Crystal; System; Theory; Remark; Result
vapor-phase conversion of IrCl(CO)3 into Ir(C2H5)ClI(CO)3 via CH3CH2I oxidative addition; -; transition-state theory with Eckart tunneling on ωB97M-V//ωB97X-D3(BJ); "this method missed its lab check on rates; may be far slower at low pressure; backside and radical paths weren't searched"; "log10 of the high-pressure-limit rate constant (cm³ molecule⁻¹ s⁻¹) at 100 °C -35.7; log10 of the high-pressure-limit rate constant (cm³ molecule⁻¹ s⁻¹) at 200 °C -31.3; log10 of the high-pressure-limit rate constant (cm³ molecule⁻¹ s⁻¹) at 300 °C -28.5; log10 of the high-pressure-limit rate constant (cm³ molecule⁻¹ s⁻¹) at 400 °C -26.4"
gas-phase protolysis Ru(CH3)Cp(CO)2 + HCOOH → Ru(HCOO)Cp(CO)2 + CH4; -; transition-state theory with Eckart tunneling on r2SCAN-D4//ωB97X-D3(BJ); "the same calculation in ωB97M-V missed its lab check on rates; one step's saddle wasn't found in DFT"; "log10 of the high-pressure-limit rate constant (cm³ molecule⁻¹ s⁻¹) at 100 °C -29.1; log10 of the high-pressure-limit rate constant (cm³ molecule⁻¹ s⁻¹) at 200 °C -26.0; log10 of the high-pressure-limit rate constant (cm³ molecule⁻¹ s⁻¹) at 300 °C -24.0; log10 of the high-pressure-limit rate constant (cm³ molecule⁻¹ s⁻¹) at 400 °C -22.5"
AlH(CH3)F + HF → AlHF2 + CH4 (gas-phase protonolysis); -; transition-state theory with Eckart tunneling on r2SCAN-D4//ωB97X-D3(BJ); "the same calculation in ωB97M-V missed its lab check on rates; overstated, as the saddle lies below the reactants"; "log10 of the high-pressure-limit rate constant (cm³ molecule⁻¹ s⁻¹) at 100 °C -9.3; log10 of the high-pressure-limit rate constant (cm³ molecule⁻¹ s⁻¹) at 200 °C -9.5; log10 of the high-pressure-limit rate constant (cm³ molecule⁻¹ s⁻¹) at 300 °C -9.9; log10 of the high-pressure-limit rate constant (cm³ molecule⁻¹ s⁻¹) at 400 °C -10.2"
the gas-phase reaction Ru(C2H5)Cp(CO)2 + Si(OH)(OSiH3)3 → Ru(C2H5)(OH)(CO)2 + Si(OSiH3)3(cyclo[CHCHCHCHCH]); "second reactant: a molecular model of a lone silanol; surface modeled: silica"; transition-state theory with Eckart tunneling on r2SCAN-D4//ωB97X-D3(BJ); "not checked against measurements; another of the model's groups binds in the highest saddle, which may lie too low"; "log10 of the high-pressure-limit rate constant (cm³ molecule⁻¹ s⁻¹) at 100 °C -44.5; log10 of the high-pressure-limit rate constant (cm³ molecule⁻¹ s⁻¹) at 200 °C -37.4; log10 of the high-pressure-limit rate constant (cm³ molecule⁻¹ s⁻¹) at 300 °C -33.9; log10 of the high-pressure-limit rate constant (cm³ molecule⁻¹ s⁻¹) at 400 °C -31.5"
gas-phase silyl group transfer between CoCl2 and SiH2Cl2 producing Co(SiHCl2)Cl and HCl; -; transition-state theory with Eckart tunneling on ωB97M-V//ωB97X-D3(BJ); not checked against measurements; "log10 of the high-pressure-limit rate constant (cm³ molecule⁻¹ s⁻¹) at 100 °C -30.9; log10 of the high-pressure-limit rate constant (cm³ molecule⁻¹ s⁻¹) at 200 °C -27.1; log10 of the high-pressure-limit rate constant (cm³ molecule⁻¹ s⁻¹) at 300 °C -24.5; log10 of the high-pressure-limit rate constant (cm³ molecule⁻¹ s⁻¹) at 400 °C -22.7"
the gas-phase protolysis NbBr5 + (CH3)3CNH2 → Nb((CH3)3CNH)Br4 + HBr; -; transition-state theory with Eckart tunneling on PW6B95-D3(BJ)//ωB97X-D3(BJ); the same calculation in ωB97M-V missed its lab check on rates; "log10 of the high-pressure-limit rate constant (cm³ molecule⁻¹ s⁻¹) at 100 °C -20.7; log10 of the high-pressure-limit rate constant (cm³ molecule⁻¹ s⁻¹) at 200 °C -19.6; log10 of the high-pressure-limit rate constant (cm³ molecule⁻¹ s⁻¹) at 300 °C -18.9; log10 of the high-pressure-limit rate constant (cm³ molecule⁻¹ s⁻¹) at 400 °C -18.4"
W(OH)3Cl3 + H2O → W(OH)4Cl2 + HCl (gas-phase protonolysis); -; transition-state theory with Eckart tunneling on PBE0-D3(BJ)//ωB97X-D3(BJ); "the same calculation in ωB97M-V missed its lab check on rates; a lower saddle may exist"; "log10 of the high-pressure-limit rate constant (cm³ molecule⁻¹ s⁻¹) at 100 °C -22.0; log10 of the high-pressure-limit rate constant (cm³ molecule⁻¹ s⁻¹) at 200 °C -20.4; log10 of the high-pressure-limit rate constant (cm³ molecule⁻¹ s⁻¹) at 300 °C -19.3; log10 of the high-pressure-limit rate constant (cm³ molecule⁻¹ s⁻¹) at 400 °C -18.5"
exchange reaction RuCl4(g) + AlI3(g) → RuCl3I(g) + AlClI2(g); -; transition-state theory with Eckart tunneling on PBE0-D3(BJ)//ωB97X-D3(BJ); "not checked against measurements; in ωB97M-V at 300 °C it's limited by collisions, so only an upper bound; a ground state's spin is unsure; overstated, as the saddle lies below the reactants"; "log10 of the high-pressure-limit rate constant (cm³ molecule⁻¹ s⁻¹) at 100 °C -9.7; log10 of the high-pressure-limit rate constant (cm³ molecule⁻¹ s⁻¹) at 200 °C -9.7; log10 of the high-pressure-limit rate constant (cm³ molecule⁻¹ s⁻¹) at 300 °C -9.7; log10 of the high-pressure-limit rate constant (cm³ molecule⁻¹ s⁻¹) at 400 °C -9.6"
vapor-phase conversion of Pt(CH2CHCH2)2 into PtH(CH2CHCH2)2(GeH3) via GeH4 oxidative addition; -; transition-state theory with Eckart tunneling on PBE0-D3(BJ)//ωB97X-D3(BJ); "the same calculation in ωB97M-V missed its lab check on rates; may be far slower at low pressure"; "log10 of the high-pressure-limit rate constant (cm³ molecule⁻¹ s⁻¹) at 100 °C -17.5; log10 of the high-pressure-limit rate constant (cm³ molecule⁻¹ s⁻¹) at 200 °C -16.5; log10 of the high-pressure-limit rate constant (cm³ molecule⁻¹ s⁻¹) at 300 °C -15.9; log10 of the high-pressure-limit rate constant (cm³ molecule⁻¹ s⁻¹) at 400 °C -15.4"
vapor-phase abstraction reaction of (ethylbenzene)(1,3-butadiene)ruthenium with Br to Ru(cyclo[C(CHCH3)CHCHCHCHCH])(CH2CHCHCH2) + HBr; PhEt: ethylbenzene; transition-state theory with Eckart tunneling on r2SCAN-D4//ωB97X-D3(BJ); "not checked against measurements; the pair may be trapped as a complex"; "log10 of the high-pressure-limit rate constant (cm³ molecule⁻¹ s⁻¹) at 100 °C -9.5; log10 of the high-pressure-limit rate constant (cm³ molecule⁻¹ s⁻¹) at 200 °C -9.5; log10 of the high-pressure-limit rate constant (cm³ molecule⁻¹ s⁻¹) at 300 °C -9.5; log10 of the high-pressure-limit rate constant (cm³ molecule⁻¹ s⁻¹) at 400 °C -9.4"
the gas-phase ligand exchange Ti(CH3)2Cp2 + AlCl3 → Ti(CH3)2CpCl + AlCpCl2; -; transition-state theory with Eckart tunneling on PW6B95-D3(BJ)//ωB97X-D3(BJ); "not checked against measurements; a lower saddle may exist"; "log10 of the high-pressure-limit rate constant (cm³ molecule⁻¹ s⁻¹) at 100 °C -18.9; log10 of the high-pressure-limit rate constant (cm³ molecule⁻¹ s⁻¹) at 200 °C -18.0; log10 of the high-pressure-limit rate constant (cm³ molecule⁻¹ s⁻¹) at 300 °C -17.5; log10 of the high-pressure-limit rate constant (cm³ molecule⁻¹ s⁻¹) at 400 °C -17.1"
exchange reaction MoO2F2(g) + SiCl4(g) → MoO2ClF(g) + SiCl3F(g); -; transition-state theory with Eckart tunneling on PW6B95-D3(BJ)//ωB97X-D3(BJ); not checked against measurements; "log10 of the high-pressure-limit rate constant (cm³ molecule⁻¹ s⁻¹) at 100 °C -23.2; log10 of the high-pressure-limit rate constant (cm³ molecule⁻¹ s⁻¹) at 200 °C -21.4; log10 of the high-pressure-limit rate constant (cm³ molecule⁻¹ s⁻¹) at 300 °C -20.2; log10 of the high-pressure-limit rate constant (cm³ molecule⁻¹ s⁻¹) at 400 °C -19.4"
the gas-phase oxidative addition Rh(CH2CHCH2)(CO) + H2S → RhH(CH2CHCH2)(SH)(CO); -; transition-state theory with Eckart tunneling on CCSD(T)//ωB97X-D3(BJ); "the same calculation in ωB97M-V missed its lab check on rates; in ωB97M-V at 300 °C it's limited by collisions, so only an upper bound; part of the path wasn't followed, so the barrier may be higher; overstated, as the saddle lies below the reactants; may be far slower at low pressure; its basis overbinds saddles with such heavy atoms, so the barrier is probably too low"; "log10 of the high-pressure-limit rate constant (cm³ molecule⁻¹ s⁻¹) at 100 °C -9.4; log10 of the high-pressure-limit rate constant (cm³ molecule⁻¹ s⁻¹) at 200 °C -9.3; log10 of the high-pressure-limit rate constant (cm³ molecule⁻¹ s⁻¹) at 300 °C -9.3; log10 of the high-pressure-limit rate constant (cm³ molecule⁻¹ s⁻¹) at 400 °C -9.3"
the gas-phase ligand exchange WH2F4 + SiH4 → WH3F3 + SiH3F; -; transition-state theory with Eckart tunneling on PW6B95-D3(BJ)//ωB97X-D3(BJ); "not checked against measurements; a structure keeps a stray imaginary mode"; "log10 of the high-pressure-limit rate constant (cm³ molecule⁻¹ s⁻¹) at 100 °C -16.1; log10 of the high-pressure-limit rate constant (cm³ molecule⁻¹ s⁻¹) at 200 °C -15.5; log10 of the high-pressure-limit rate constant (cm³ molecule⁻¹ s⁻¹) at 300 °C -15.1; log10 of the high-pressure-limit rate constant (cm³ molecule⁻¹ s⁻¹) at 400 °C -14.7"
the gas-phase oxygen transfer Rh(hfac)(CO) + N2O → RhO(hfac)(CO) + N2; hfac: hexafluoroacetylacetonate; transition-state theory with Eckart tunneling on PW6B95-D3(BJ)//ωB97X-D3(BJ); "the same calculation in ωB97M-V missed its lab check on rates; needs a change of spin, so may be far slower; a far lower saddle may exist"; "log10 of the high-pressure-limit rate constant (cm³ molecule⁻¹ s⁻¹) for the singlet pathway at 100 °C -22.2; log10 of the high-pressure-limit rate constant (cm³ molecule⁻¹ s⁻¹) for the singlet pathway at 200 °C -20.3; log10 of the high-pressure-limit rate constant (cm³ molecule⁻¹ s⁻¹) for the singlet pathway at 300 °C -19.1; log10 of the high-pressure-limit rate constant (cm³ molecule⁻¹ s⁻¹) for the singlet pathway at 400 °C -18.1"
gas-phase abstraction reaction between Cu(Me-amd) and chlorine atoms producing Cu(CH3NC(CH2)NCH3) plus HCl; Me-amd: N,N'-dimethylacetamidinate; transition-state theory with Eckart tunneling on PBE0-D3(BJ)//ωB97X-D3(BJ); "not checked against measurements; the pair may be trapped as a complex"; "log10 of the high-pressure-limit rate constant (cm³ molecule⁻¹ s⁻¹) at 100 °C -9.4; log10 of the high-pressure-limit rate constant (cm³ molecule⁻¹ s⁻¹) at 200 °C -9.3; log10 of the high-pressure-limit rate constant (cm³ molecule⁻¹ s⁻¹) at 300 °C -9.3; log10 of the high-pressure-limit rate constant (cm³ molecule⁻¹ s⁻¹) at 400 °C -9.4"
W(OH)2Cl3 + H2O → W(OH)3Cl2 + HCl (gas-phase protonolysis); -; transition-state theory with Eckart tunneling on ωB97M-V//ωB97X-D3(BJ); "this method missed its lab check on rates; strong spin-orbit coupling is left out"; "log10 of the high-pressure-limit rate constant (cm³ molecule⁻¹ s⁻¹) at 100 °C -15.2; log10 of the high-pressure-limit rate constant (cm³ molecule⁻¹ s⁻¹) at 200 °C -14.9; log10 of the high-pressure-limit rate constant (cm³ molecule⁻¹ s⁻¹) at 300 °C -14.7; log10 of the high-pressure-limit rate constant (cm³ molecule⁻¹ s⁻¹) at 400 °C -14.5"
the gas-phase oxidative addition Ru(CO)4 + H2S → RuH(SH)(CO)4; -; transition-state theory with Eckart tunneling on PBE0-D3(BJ)//ωB97X-D3(BJ); "the same calculation in ωB97M-V missed its lab check on rates; overstated, as the saddle lies below the reactants; may be far slower at low pressure"; "log10 of the high-pressure-limit rate constant (cm³ molecule⁻¹ s⁻¹) at 100 °C -9.8; log10 of the high-pressure-limit rate constant (cm³ molecule⁻¹ s⁻¹) at 200 °C -10.4; log10 of the high-pressure-limit rate constant (cm³ molecule⁻¹ s⁻¹) at 300 °C -10.9; log10 of the high-pressure-limit rate constant (cm³ molecule⁻¹ s⁻¹) at 400 °C -11.2"
the gas-phase protolysis Cu(P(CH3)3)Cp + HCOOH → Cu(P(CH3)3)(HCOO) + CpH; -; transition-state theory with Eckart tunneling on PBE0-D3(BJ)//ωB97X-D3(BJ); the same calculation in ωB97M-V missed its lab check on rates; "log10 of the high-pressure-limit rate constant (cm³ molecule⁻¹ s⁻¹) at 100 °C -14.9; log10 of the high-pressure-limit rate constant (cm³ molecule⁻¹ s⁻¹) at 200 °C -14.7; log10 of the high-pressure-limit rate constant (cm³ molecule⁻¹ s⁻¹) at 300 °C -14.5; log10 of the high-pressure-limit rate constant (cm³ molecule⁻¹ s⁻¹) at 400 °C -14.4"
Mo(CH3O)2Cl3 + CH3OH → Mo(CH3O)3Cl2 + HCl (gas-phase protonolysis); -; transition-state theory with Eckart tunneling on ωB97M-V//ωB97X-D3(BJ); "this method missed its lab check on rates; overstated, as the saddle lies below the reactants"; "log10 of the high-pressure-limit rate constant (cm³ molecule⁻¹ s⁻¹) at 100 °C -13.3; log10 of the high-pressure-limit rate constant (cm³ molecule⁻¹ s⁻¹) at 200 °C -13.7; log10 of the high-pressure-limit rate constant (cm³ molecule⁻¹ s⁻¹) at 300 °C -13.8; log10 of the high-pressure-limit rate constant (cm³ molecule⁻¹ s⁻¹) at 400 °C -13.9"
gas-phase protolysis Nb(N(CH3)2)5 + H2O2 → Nb(N(CH3)2)4(OOH) + HN(CH3)2; -; transition-state theory with Eckart tunneling on ωB97M-V//ωB97X-D3(BJ); "this method missed its lab check on rates; part of the path wasn't followed, so the barrier may be higher; overstated, as the saddle lies below the reactants"; "log10 of the high-pressure-limit rate constant (cm³ molecule⁻¹ s⁻¹) at 100 °C -11.4; log10 of the high-pressure-limit rate constant (cm³ molecule⁻¹ s⁻¹) at 200 °C -12.2; log10 of the high-pressure-limit rate constant (cm³ molecule⁻¹ s⁻¹) at 300 °C -12.7; log10 of the high-pressure-limit rate constant (cm³ molecule⁻¹ s⁻¹) at 400 °C -13.0"
the gas-phase protolysis TaF5 + CH3C(O)OH → Ta(CH3C(O)O)F4 + HF; -; transition-state theory with Eckart tunneling on ωB97M-V//ωB97X-D3(BJ); "this method missed its lab check on rates; overstated, as the saddle lies below the reactants"; "log10 of the high-pressure-limit rate constant (cm³ molecule⁻¹ s⁻¹) at 100 °C -12.4; log10 of the high-pressure-limit rate constant (cm³ molecule⁻¹ s⁻¹) at 200 °C -12.9; log10 of the high-pressure-limit rate constant (cm³ molecule⁻¹ s⁻¹) at 300 °C -13.3; log10 of the high-pressure-limit rate constant (cm³ molecule⁻¹ s⁻¹) at 400 °C -13.4"
vapor-phase conversion of RhCl(PF3) into RhHClF(PF3) via HF oxidative addition; -; transition-state theory with Eckart tunneling on PW6B95-D3(BJ)//ωB97X-D3(BJ); "the same calculation in ωB97M-V missed its lab check on rates; needs a change of spin, so may be far slower; another path, which needs no crossing of spins, may set the rate; may be far slower at low pressure"; "log10 of the high-pressure-limit rate constant (cm³ molecule⁻¹ s⁻¹) for the singlet pathway at 100 °C -17.5; log10 of the high-pressure-limit rate constant (cm³ molecule⁻¹ s⁻¹) for the singlet pathway at 200 °C -16.6; log10 of the high-pressure-limit rate constant (cm³ molecule⁻¹ s⁻¹) for the singlet pathway at 300 °C -16.0; log10 of the high-pressure-limit rate constant (cm³ molecule⁻¹ s⁻¹) for the singlet pathway at 400 °C -15.5"
gas-phase protolysis Ir(MeCp)(chd) + HBr → Ir(chd)Br + MeCpH; MeCpH: 1-methylcyclopentadiene, chd: 1,3-cyclohexadiene; transition-state theory with Eckart tunneling on PW6B95-D3(BJ)//ωB97X-D3(BJ); the same calculation in ωB97M-V missed its lab check on rates; "log10 of the high-pressure-limit rate constant (cm³ molecule⁻¹ s⁻¹) at 100 °C -26.4; log10 of the high-pressure-limit rate constant (cm³ molecule⁻¹ s⁻¹) at 200 °C -23.7; log10 of the high-pressure-limit rate constant (cm³ molecule⁻¹ s⁻¹) at 300 °C -22.0; log10 of the high-pressure-limit rate constant (cm³ molecule⁻¹ s⁻¹) at 400 °C -20.7"
SiH(CH3)2(N(CH3)2) + Al(CH3)3 → Si(CH3)3(N(CH3)2) + AlH(CH3)2 (gas phase, ligand exchange); -; transition-state theory with Eckart tunneling on PBE0-D3(BJ)//ωB97X-D3(BJ); not checked against measurements; "log10 of the high-pressure-limit rate constant (cm³ molecule⁻¹ s⁻¹) at 100 °C -26.4; log10 of the high-pressure-limit rate constant (cm³ molecule⁻¹ s⁻¹) at 200 °C -24.4; log10 of the high-pressure-limit rate constant (cm³ molecule⁻¹ s⁻¹) at 300 °C -23.1; log10 of the high-pressure-limit rate constant (cm³ molecule⁻¹ s⁻¹) at 400 °C -22.2"
the gas-phase abstraction TaF5 + GeH3 → TaF4 + GeH3F; -; transition-state theory with Eckart tunneling on PBE0-D3(BJ)//ωB97X-D3(BJ); "not checked against measurements; strong spin-orbit coupling is left out"; "log10 of the high-pressure-limit rate constant (cm³ molecule⁻¹ s⁻¹) at 100 °C -18.8; log10 of the high-pressure-limit rate constant (cm³ molecule⁻¹ s⁻¹) at 200 °C -17.7; log10 of the high-pressure-limit rate constant (cm³ molecule⁻¹ s⁻¹) at 300 °C -16.9; log10 of the high-pressure-limit rate constant (cm³ molecule⁻¹ s⁻¹) at 400 °C -16.3"
gas-phase ligand exchange WH2Cp2 + SiH2I2 → WHCp2I + SiH3I; -; transition-state theory with Eckart tunneling on r2SCAN-D4//ωB97X-D3(BJ); "not checked against measurements; part of the path wasn't followed, so the barrier may be higher"; "log10 of the high-pressure-limit rate constant (cm³ molecule⁻¹ s⁻¹) at 100 °C -29.5; log10 of the high-pressure-limit rate constant (cm³ molecule⁻¹ s⁻¹) at 200 °C -26.5; log10 of the high-pressure-limit rate constant (cm³ molecule⁻¹ s⁻¹) at 300 °C -24.5; log10 of the high-pressure-limit rate constant (cm³ molecule⁻¹ s⁻¹) at 400 °C -23.1"
exchange reaction CuCl(g) + GeH4(g) → CuH(g) + GeH3Cl(g); -; transition-state theory with Eckart tunneling on CCSD(T)//ωB97X-D3(BJ); "not checked against measurements; its basis overbinds saddles with such heavy atoms, so the barrier is probably too low"; "log10 of the high-pressure-limit rate constant (cm³ molecule⁻¹ s⁻¹) at 100 °C -17.0; log10 of the high-pressure-limit rate constant (cm³ molecule⁻¹ s⁻¹) at 200 °C -15.3; log10 of the high-pressure-limit rate constant (cm³ molecule⁻¹ s⁻¹) at 300 °C -14.2; log10 of the high-pressure-limit rate constant (cm³ molecule⁻¹ s⁻¹) at 400 °C -13.5"
gas-phase oxidative addition NbHCp2 + NH3 → NbH2(NH2)Cp2; -; transition-state theory with Eckart tunneling on ωB97M-V//ωB97X-D3(BJ); "this method missed its lab check on rates; needs a change of spin, so may be far slower; another path, which needs no crossing of spins, may set the rate; may be far slower at low pressure"; "log10 of the high-pressure-limit rate constant (cm³ molecule⁻¹ s⁻¹) for the singlet pathway at 100 °C -22.4; log10 of the high-pressure-limit rate constant (cm³ molecule⁻¹ s⁻¹) for the singlet pathway at 200 °C -20.7; log10 of the high-pressure-limit rate constant (cm³ molecule⁻¹ s⁻¹) for the singlet pathway at 300 °C -19.5; log10 of the high-pressure-limit rate constant (cm³ molecule⁻¹ s⁻¹) for the singlet pathway at 400 °C -18.6"
exchange reaction TiH3Cl(g) + SiH4(g) → TiH4(g) + SiH3Cl(g); -; transition-state theory with Eckart tunneling on CCSD(T)//ωB97X-D3(BJ); "not checked against measurements; its basis overbinds saddles with such heavy atoms, so the barrier is probably too low"; "log10 of the high-pressure-limit rate constant (cm³ molecule⁻¹ s⁻¹) at 100 °C -28.7; log10 of the high-pressure-limit rate constant (cm³ molecule⁻¹ s⁻¹) at 200 °C -24.6; log10 of the high-pressure-limit rate constant (cm³ molecule⁻¹ s⁻¹) at 300 °C -22.0; log10 of the high-pressure-limit rate constant (cm³ molecule⁻¹ s⁻¹) at 400 °C -20.3"
exchange reaction InF3(g) + SiH2Cl2(g) → InHF2(g) + SiHCl2F(g); -; transition-state theory with Eckart tunneling on PW6B95-D3(BJ)//ωB97X-D3(BJ); "not checked against measurements; overstated, as the saddle lies below the reactants"; "log10 of the high-pressure-limit rate constant (cm³ molecule⁻¹ s⁻¹) at 100 °C -12.9; log10 of the high-pressure-limit rate constant (cm³ molecule⁻¹ s⁻¹) at 200 °C -13.2; log10 of the high-pressure-limit rate constant (cm³ molecule⁻¹ s⁻¹) at 300 °C -13.4; log10 of the high-pressure-limit rate constant (cm³ molecule⁻¹ s⁻¹) at 400 °C -13.6"
the gas-phase oxidative addition CuI + N2H4 → Cu(NH2)2I; -; transition-state theory with Eckart tunneling on PBE0-D3(BJ)//ωB97X-D3(BJ); "the same calculation in ωB97M-V missed its lab check on rates; spin-contaminated; part of the path wasn't followed, so the barrier may be higher; may be far slower at low pressure; the pair may be trapped as a complex"; "log10 of the high-pressure-limit rate constant (cm³ molecule⁻¹ s⁻¹) at 100 °C -15.8; log10 of the high-pressure-limit rate constant (cm³ molecule⁻¹ s⁻¹) at 200 °C -15.3; log10 of the high-pressure-limit rate constant (cm³ molecule⁻¹ s⁻¹) at 300 °C -15.0; log10 of the high-pressure-limit rate constant (cm³ molecule⁻¹ s⁻¹) at 400 °C -14.7"